Q: What does PET-OMat-S (machine-learned potential) give for GaAl2 (space group I4/mmm) (+0.8% uniaxial strain parallel to [100])?
A: The cell volume per atom is 17 Å^3/atom.